Computed values

H_i in a-In-Sn-Zn-O (In:Sn:Zn = 3:1:2) (145-atom supercell, sample 2, E_F at the CBM, referenced to ½H2) was studied in r2SCAN (remark: a learned potential made the glass; not checked against measurements; includes a lasting rearrangement of the glass), where its minimum E_form over sites (q = -1, hydroxyl next to 2 trapped electrons) equals 0.33 eV. H_i defect in amorphous In-Ge oxide, cation ratio In:Ge = 5:1 (155-atom supercell, sample 2, E_F at the CBM, referenced to ½H2) was studied in r2SCAN (remark: a learned potential made the glass; not checked against measurements; corrected for the glass's own relaxation), where its formation energy of the most favorable site in the +1 charge state equals -1.96 eV. H interstitial defect in amorphous SnO2 (156-atom supercell, sample 1, E_F at the CBM, referenced to ½H2) was studied in r2SCAN (remark: a learned potential made the glass; not checked against measurements; the trap may ionise in a larger cell; includes a lasting rearrangement of the glass), where its minimum E_form over sites (q = -1, hydroxyl next to 2 trapped electrons) equals -0.41 eV. an interstitial H atom in amorphous InGaSnZnO of composition In:Ga:Sn:Zn = 2:1:1:2 (145-atom supercell, sample 6, E_F at the CBM, referenced to ½H2) was studied in DD-PBE0 (remark: a learned potential made the glass; not checked against measurements), where its formation energy of the most favorable site in the +1 charge state equals -1.19 eV and its most-stable-site formation energy (charge -1, only hydridic H counted at -1) equals 0.53 eV. H_i defect in amorphous In-Ti oxide, cation ratio In:Ti = 5:1 (155-atom supercell, sample 3, E_F at the CBM, referenced to ½H2) was studied in DD-PBE0 (remark: a learned potential made the glass; not checked against measurements), where its formation energy of the most favorable site in the +1 charge state equals -0.76 eV, its most-stable-site formation energy (charge -1, only hydridic H counted at -1) equals 0.49 eV and its minimum E_form over sites (q = -1, hydroxyl next to 2 trapped electrons) equals -0.35 eV.